Crystal	Symmetry	Case	Functional	Calculated energy band gap [eV]	experimental value
zinc hexafluorozirconate	P-31c	-	HSE06	8.50	-
Sn3Mg2Se2Te3	Immm	+1.5% (001) biaxial strain, out-of-plane dimension fixed	PBEsol	0.34	-
Au7Ni2	P-31m	-	PBEsol	0.00	-
Ti2SnN	P6_3/mmc	+2% (0001) biaxial strain, out-of-plane dimension fixed	N12	0.00	-
ordered In0.625Ga0.375As	C2/m	-	BEEF-vdW	0.00	-
V2MoTe6	P-6m2	-	MS-B86bl	0.18	-
MnNi3	I4/mmm	-	HSE06	0.00	MnNi3 (ordered fcc, Pm-3m): band gap 0 eV (metallic, no gap)
ordered ZnGe0.5Si0.5N2	I-42m	-	LDA	1.85	-
NaLaHf2O6	R3	-	DD-r²SCANH	6.66	-
ordered Ba0.5Ca0.5PdSi	P4mm	constrained to the BaCaNi2Si2 lattice	r2SCAN	0.00	-
carbon dioxide	Pbcn	-	evGW0@PBEsol	10.86	-
dizirconium carbide	P-3m1	-	HSE06	0.00	-
α-diplatinum silicide	-	ε_[110] = +2%, uniaxial	LDA	0.00	-
chalcopyrite CuAlS2	I-42d	+2.25% shear strain between [100] and [001]	HSE06	3.18	unstrained CuAlS2 (chalcopyrite, I-42d): band gap 3.5 eV (direct)
Al7PSb6	I-4m2	uniaxial [100] strain of +1.5%, laterally clamped	WC	0.74	-
Fe2GaC	P-6m2	-3% (10-10) biaxial strain, out-of-plane dimension fixed	HSE06	0.00	-
Mg3Y3Hg3TlIn2	Imm2	+0.75% shear strain between [010] and [001]	HSE06	0.00	-
NbCr3Al2C2	P3m1	-2% biaxial strain in the (0001) plane	PBEsol	0.00	-
HfSnS2Se2	P-3m1	-	HSE06+D3	1.48	-
AlB6Sb7	R3	-	r²SCANh	1.29	-
YCrRh6	P4/mmm	-	PBEsol+DMFT	0.00	-
C4H12CuN2O4	P2_1/c	under 2 GPa pressure	DD-r²SCANH	6.80	-
ordered Rb0.5K0.5PbSb	P3m1	-	r2SCAN	0.54	-
AuAgCo2In2	P3m1	-	PBEsol+SOC	0.00	-